## SnGe12Si3 (P3m1, trigonal)
BEEF-vdW results
formation energy from the elements: 0.05 eV/atom